Task: estimate the harmonic transition-state theory on optB88-vdW//rev-vdW-DF2 result for the H-transfer step from adsorbed NH$_{3}$ to the Mo(321) surface, NH$_{3}$* → NH$_{2}$* + H* (remark: the same calculation in rev-vdW-DF2 missed its lab check on barriers).
Answer: log10 k$_{f}$(200 °C) in s⁻¹ 6.4, log10 k$_{f}$(300 °C) in s⁻¹ 7.4, log10 k$_{f}$(400 °C) in s⁻¹ 8.1, log10 of the reverse rate constant in s⁻¹ at 300 °C, per site at unit coverages -4.3 and log10 of the probability of reaction per surface impingement from the gas at 300 °C 0.0

Q: What does harmonic transition-state theory on r²SCAN+rVV10//rev-vdW-DF2 give for the reaction Ru(C2H5)Cp(CO)2* → Ru(cyclo[CCHCHCHCH])(C2H5)(CO)2* + H* on Ru(10-11) (remark: the same calculation in rev-vdW-DF2 missed its lab check on barriers)?
A: The log10 k$_{f}$(200 °C) in s⁻¹ is 12.2, the log10 k$_{f}$(300 °C) in s⁻¹ is 12.3, the log10 k$_{f}$(400 °C) in s⁻¹ is 12.4 and the log10 of the probability of reaction per surface impingement from the gas at 300 °C is 0.0.

Task: estimate the harmonic transition-state theory on optB88-vdW//rev-vdW-DF2 result for RhCl3* dissociation to RhCl2* + Cl* at the (111) surface of rhodium (remark: the same calculation in rev-vdW-DF2 missed its lab check on barriers; it probably has a faster way to split; the saddle is mainly another motion than the bond's breaking).
Answer: log10 k$_{f}$(200 °C) in s⁻¹ 7.6, log10 k$_{f}$(300 °C) in s⁻¹ 8.2, log10 k$_{f}$(400 °C) in s⁻¹ 8.7, log10 of the reverse rate constant in s⁻¹ at 300 °C, per site at unit coverages 6.7 and log10 of the probability of reaction per surface impingement from the gas at 300 °C 0.0

Q: What does harmonic transition-state theory on optB88-vdW//rev-vdW-DF2 give for Mo(OH)Cl$_{4}$* dissociation to MoCl$_{4}$* and OH* on the silicon-terminated hexagonal MoSi$_{2}$(10$\bar{1}$1) surface (remark: the same calculation in rev-vdW-DF2 missed its lab check on barriers; the surface itself rearranges)?
A: The log10 k$_{f}$(200 °C) in s⁻¹ is 6.2, the log10 k$_{f}$(300 °C) in s⁻¹ is 7.6, the log10 k$_{f}$(400 °C) in s⁻¹ is 8.5 and the log10 of the reverse rate constant in s⁻¹ at 300 °C, per site at unit coverages is 5.9.

Q: What does harmonic transition-state theory on RPBE//rev-vdW-DF2 give for the reaction CH3CH* → CH3C* + H* on Ni-terminated δ-Ni2Si(100) (axes b < a < c)?
A: The log10 k$_{f}$(200 °C) in s⁻¹ is 6.1, the log10 k$_{f}$(300 °C) in s⁻¹ is 7.3, the log10 k$_{f}$(400 °C) in s⁻¹ is 8.2 and the log10 of the reverse rate constant in s⁻¹ at 300 °C, per site at unit coverages is 9.8.

Task: estimate the harmonic transition-state theory on rev-vdW-DF2 result for the conversion of adsorbed IrCl(CO)$_{3}$ and adsorbed aluminum into adsorbed Ir(CO)$_{3}$ and adsorbed AlCl on Ir(111) (remark: this method missed its lab check on barriers).
Answer: log10 of the site-normalized forward rate constant in s⁻¹ at unit coverages, 200 °C 11.6, log10 of the site-normalized forward rate constant in s⁻¹ at unit coverages, 300 °C 11.8, log10 of the site-normalized forward rate constant in s⁻¹ at unit coverages, 400 °C 12.0 and log10 of the reverse rate constant in s⁻¹ at 300 °C, per site at unit coverages 0.5

Q: What does harmonic transition-state theory on r²SCAN+rVV10//rev-vdW-DF2 give for the H-transfer step from adsorbed CH$_{3}$CH(CH$_{3}$)OH to the Cu(111) surface, CH$_{3}$CH(CH$_{3}$)OH* → CH$_{3}$C(CH$_{3}$)OH* + H* (remark: the same calculation in rev-vdW-DF2 missed its lab check on barriers; the saddle is mainly another motion than the bond's breaking)?
A: The log10 k$_{f}$(200 °C) in s⁻¹ is 0.4, the log10 k$_{f}$(300 °C) in s⁻¹ is 2.6, the log10 k$_{f}$(400 °C) in s⁻¹ is 4.1, the log10 of the reverse rate constant in s⁻¹ at 300 °C, per site at unit coverages is 9.3 and the log10 of the probability of reaction per surface impingement from the gas at 300 °C is -7.6.

Q: What does harmonic transition-state theory on optB88-vdW//rev-vdW-DF2 give for the reaction Ti(CH3C(CH2)CH3)CpCl2* → TiCpCl2* + CH3C(CH2)CH3* on Al-terminated γ-TiAl(110) (remark: the same calculation in rev-vdW-DF2 missed its lab check on barriers; no saddle, as the path falls straight to the products)?
A: The log10 k$_{f}$(200 °C) in s⁻¹ is 11.7, the log10 k$_{f}$(300 °C) in s⁻¹ is 12.0, the log10 k$_{f}$(400 °C) in s⁻¹ is 12.2 and the log10 of the reverse rate constant in s⁻¹ at 300 °C, per site at unit coverages is 1.9.